{"compound": "lanthanum gallium silicide (LaGa2Si2)", "space_group": "P-3m1, #164", "system": "(10-11) surface, 13.0 Å thin film", "method": "hybrid DFT (HSE06)", "calculated bandgap energy [eV]": 0.00}
{"compound": "intermetallic FeIr5In4", "space_group": "P4/mmm, #123", "method": "r²SCAN-L", "calculated bandgap energy [eV]": 0.00}